First-principles data

LiTaO3 (R3c), LiNbO3-type structure, in biaxial tension in (11-20), equal strains in the plane, free along its normal; r2SCAN meta-GGA (remark: past the first instability in r2SCAN); separation of the lithium–oxygen neighbours most extended by the load when biaxially strained by 16.5%: 3.315 Å; separation of the lithium–oxygen neighbours most extended by the load when biaxially strained by 17%: 3.374 Å; separation of the lithium–oxygen neighbours most extended by the load when biaxially strained by 18%: 3.755 Å